First-principles data

- diamond cubic silicon, Co in an interstitial position neighboring a substitutional Al atom (Coᵢ–Al_Si), charge 0, spin 1, about C3v symmetry, nucleus: Si with 4 Si at 2.34 to 2.39 Å and 1 Co at 2.47 Å, 2.47 Å from the atom with the most spin, mean of 3 alike: r2SCAN on HSE06 geometries (remark: the isotropic part lacks core polarization) ²⁹Si Fermi contact term -9.01 MHz, anisotropic part b of the silicon-29 hyperfine interaction (where A∥ = a + 2b) 1.16 MHz